First-principles data

At the r2SCAN+rVV10 level, wurtzite Al0.75Sc0.25N with Zn on 4.17% of the cation sites and Si on 4.17% of the cation sites (stress-free, one quasi-random Al32Sc12Si2Zn2N48 cell) shows an ECN(Zn) of 3.9, an average first-shell bond length of Zn of 2.039 angstrom, an ECN(N) of 3.7 and an average first-shell bond length of N of 1.922 angstrom.
According to r2SCAN+rVV10, monoclinic P21/c Hf0.5Zr0.5O2 with 9.38% cation-site Zn doping and 4.69% of O sites vacant for charge compensation (zero stress, one Zr15Hf14Zn3O61 special quasirandom structure (SQS)) has an ECN(Zn) of 4.7, an average first-shell bond length of Zn of 2.061 angstrom, an ECN(Hf) of 6.5, an average first-shell bond length of Hf of 2.110 angstrom, an ECN(Zr) of 6.5 and an average first-shell bond length of Zr of 2.134 angstrom.
At the r2SCAN+rVV10 level, wurtzite-type ZnO containing Hf at 2.08% of cation sites and charge-balancing cation vacancies at 2.08% of cation sites (zero stress, one Zn46HfO48 special quasirandom structure (SQS)) shows an ECN(Zn) of 4.0, an average first-shell bond length of Zn of 1.965 angstrom, an ECN(Hf) of 4.7, an average first-shell bond length of Hf of 2.022 angstrom, an ECN(O) of 3.9 and an average first-shell bond length of O of 1.967 angstrom.
At the r2SCAN+rVV10 level, Be-substituted wurtzite ZnO (25% cation-site substitution) (zero stress, one Zn36Be12O48 special quasirandom structure (SQS)) shows an ECN(Zn) of 4.0, an average first-shell bond length of Zn of 1.958 angstrom, an ECN(Be) of 3.9, an average first-shell bond length of Be of 1.686 angstrom, an ECN(O) of 3.4 and an average first-shell bond length of O of 1.843 angstrom.